Computed values

DLPNO-CCSD(T)/CBS//B3LYP-D4 plus ωB97M-V/SMD solvation with no outer waters gives the aqueous equilibrium [WO$_{3}$(OH)]⁻ + C$_{2}$H$_{5}$NO$_{2}$ ⇌ [WO$_{2}$(C$_{2}$H$_{4}$NO$_{2}$)(OH)$_{2}$]⁻ (ligand, in any protonation state: acetohydroxamate) (remark: not checked against measurements, and ωB97M-V/SMD's mean absolute error on binding constants is 9.3 log units) a base-10 logarithm of the equilibrium constant at 25 °C of 3.0.
PBE0-D3(BJ)/SMD//B3LYP-D4 with 12 explicit outer waters gives the aqueous equilibrium [Ge(OH)4] + C7H6O3 ⇌ [Ge(C7H5O3)(OH)3(H2O)] (ligand, in any protonation state: salicylate) (remark: not checked against measurements, and ωB97M-V/SMD's mean absolute error on binding constants is 2.5 log units) a base-10 logarithm of the equilibrium constant at 25 °C of -3.7.
LC-ωPBE-D3(BJ)/SMD//B3LYP-D4 with no outer waters gives the ligand-exchange equilibrium [Pt(OH)$_{4}$(H$_{2}$O)$_{2}$] + C$_{3}$H$_{4}$N$_{2}$ ⇌ [Pt(C$_{3}$H$_{4}$N$_{2}$)(OH)$_{4}$(H$_{2}$O)] + H$_{2}$O in water (ligand, in any protonation state: pyrazole) (remark: not checked against measurements, and ωB97M-V/SMD's mean absolute error on binding constants is 9.3 log units) a base-10 logarithm of the equilibrium constant at 25 °C of 11.1.
ωB97M-V/SMD//B3LYP-D4 with no outer waters gives the formation of [AsO$_{2}$(H$_{3}$SiO$_{4}$)$_{2}$]⁻ and H$_{2}$O from [AsO$_{2}$(H$_{3}$SiO$_{4}$)(OH)]⁻ and H$_{4}$SiO$_{4}$ in aqueous media (ligand, in any protonation state: silicate) (remark: not checked against measurements, and ωB97M-V/SMD's mean absolute error on binding constants is 9.3 log units) a base-10 logarithm of the equilibrium constant at 25 °C of -1.0 and a ΔG°_rxn(25 °C) of 5.6 kJ/mol.